First-principles data

crystal & space group & case & method & remark & formation energy E_f [eV] \\
\hline
ordered Hf0.25Zr0.25Ti0.5O2 & Cmm2 & neutral O-site vacancy (V(O)) (site 4 of 4), 24-atom cell, chemical potentials of the pure elements & GGA-PBE & - & 5.67 \\
Ba2ZrSnO6 & P4/mmm & neutral O-site vacancy (V(O)) (next to 2 Sn), 30-atom cell, chemical potentials of the pure elements & SevenNet-0 (machine-learned potential) & - & 4.28 \\
orthorhombic CdP2 & - & neutral Cd-site vacancy (V(Cd)), in the cadmium-rich limit, using a cell of 24 atoms & PBEsol+D3(BJ) & doubtful & 2.79 \\
CoNi2Si6 & C2/m & neutral Si antisite on the Co site (Si(Co)), 36-atom cell, chemical potentials of the pure elements & MACE-MPA-0 (machine-learned potential) & - & 3.43 \\
ordered Mg0.25Zn0.75S0.5Se0.5 & Amm2 & neutral Se antisite on the Mg site (Se(Mg)), 32-atom cell, chemical potentials of the pure elements & PET-OMat-S (machine-learned potential) & - & 4.28 \\
HfSnGe2O8 & I-4 & neutral O-site vacancy (V(O)) (2-fold site), 24-atom cell, chemical potentials of the pure elements & MACE-MPA-0 (machine-learned potential) & - & 3.89 \\
AlGaO3 & R3c & neutral Al antisite on the Ga site (Al(Ga)), 40-atom cell, chemical potentials of the pure elements & r²SCAN & - & -3.03 \\
ordered LiCl0.5Br0.5 & R-3m & neutral Cl antisite on the Br site (Cl(Br)), 28-atom cell, chemical potentials of the pure elements & revPBE+D3(BJ) & doubtful: it includes the strain energy of another functional's geometry & -0.31 \\
Ga2S2Te & I41md & neutral S-site vacancy (V(S)), 30-atom cell, chemical potentials of the pure elements & GGA-PBEsol & - & 2.11 \\
Li2NiIn & F-43m & neutral Ni antisite on the Li site (Ni(Li)) (next to 4 In and 4 Li), 32-atom cell, chemical potentials of the pure elements & GGA-PBEsol & - & 0.28 \\
TiMoS2Te2 & P3m1 & neutral Ti-site vacancy (V(Ti)), 24-atom cell, chemical potentials of the pure elements & rev-vdW-DF2 & - & 3.36 \\
ordered Sb2Se1.5Te1.5 & P-1 & neutral Se-site vacancy (V(Se)) (3-fold site), 30-atom cell, chemical potentials of the pure elements & r2SCAN+D3(BJ) & - & 1.60 \\
FeGa2Te4 & P-42m & neutral Te-site vacancy (V(Te)), 28-atom cell, chemical potentials of the pure elements & PET-OMat-S (machine-learned potential) & not the ground state & 2.13 \\
orthorhombic PtSi & Pnma & neutral Si-on-Pt antisite, 32-atom cell, Pt-rich & GGA-PBE & - & 4.36 \\
GaAl2N3 & Cm & neutral N-site vacancy (V(N)) (site 1 of 6), 36-atom cell, chemical potentials of the pure elements & GGA-PBEsol & - & 4.42 \\
TaVN2 & P3 & neutral V vacancy (site 3 of 3), 36-atom cell, from the pure elements & MACE-MPA-0 (machine-learned potential) & - & 2.02 \\
γ-GaSe & R3m & neutral Ga-site vacancy (V(Ga)) (site 1 of 2), in the gallium-rich limit, using a cell of 28 atoms & PET-OMat-S+D3(BJ) (machine-learned potential) & - & 2.10 \\
B3P2As & I-4m2 & neutral B-site vacancy (V(B)) (next to 4 P), 30-atom cell, chemical potentials of the pure elements & AM05 & doubtful: it includes the strain energy of another functional's geometry & 3.77 \\
YSc2InN4 & R-3m & neutral In-site vacancy (V(In)), 32-atom cell, chemical potentials of the pure elements & GGA-PBEsol & doubtful & 5.08 \\
Mg2CdZn3S6 & P3m1 & neutral Mg antisite on the Zn site (Mg(Zn)) (site 1 of 3), 36-atom cell, chemical potentials of the pure elements & PBE+D3 & doubtful: it includes the strain energy of another functional's geometry & -1.10 \\
ordered ZnS0.5Se0.5 & C222 & neutral Se-site vacancy (V(Se)), +0.75% biaxial strain in the (110) plane (cubic {100}), 32-atom supercell, referenced to the pure elements & GGA-PBE & - & 3.35 \\
GeBi2Sb2Te7 & P3m1 & neutral Sb-site vacancy (V(Sb)) (site 1 of 2), 36-atom cell, chemical potentials of the pure elements & r2SCAN+rVV10 & doubtful: it includes the strain energy of another functional's geometry & 2.36 \\
ordered Li3OCl0.5Br0.5 & P4/mmm & neutral Cl antisite on the Br site (Cl(Br)), 40-atom cell, chemical potentials of the pure elements & rSCAN & doubtful: it includes the strain energy of another functional's geometry & -0.53 \\
ordered CuIn0.25Ga0.75O2 & P2/m & neutral Cu-site vacancy (V(Cu)) (site 1 of 2), 32-atom cell, chemical potentials of the pure elements & r2SCAN+D3(BJ)-ATM & - & 1.26 \\
Hf3ZrCN3 & I4mm & neutral C-site vacancy (V(C)), 32-atom cell, chemical potentials of the pure elements & MACE-MPA-0 (machine-learned potential) & - & 2.23 \\
ordered Ge0.7Si0.3 & Cm & neutral Ge-site vacancy (V(Ge)) (site 1 of 4), in the germanium-rich limit, using a cell of 30 atoms & GGA-PBEsol & doubtful & 2.47 \\
TiHfCN & R3m & neutral Hf-site vacancy (V(Hf)), 28-atom cell, chemical potentials of the pure elements & MS2 & doubtful: it includes the strain energy of another functional's geometry & 5.40 \\
tetragonal double perovskite Sr2GaSbO6 & - & neutral Sb-site vacancy (V(Sb)), 40-atom cell, chemical potentials of the pure elements & r²SCAN & - & 13.02 \\
SnSi5Ge6 & P3m1 & neutral Ge vacancy (site 5 of 6), 48-atom cell, from the pure elements & PET-OMat-S (machine-learned potential) & - & 0.77 \\
matlockite-type BaHCl & - & neutral H-site vacancy (V(H)), 24-atom cell, chemical potentials of the pure elements & SevenNet-l3i5 (machine-learned potential) & - & 0.45 \\
ordered Ga0.25Sc0.75N & P-43m & neutral F interstitial defect (F(i)), 32-atom cell, chemical potentials of the pure elements & GGA-PBE & doubtful: it includes the strain energy of another functional's geometry & -1.13 \\
TaSe2 & - & neutral Se-site vacancy (V(Se)) in a sheet, in the selenium-rich limit, using a cell of 36 atoms & GGA-PBE & doubtful & 1.46 \\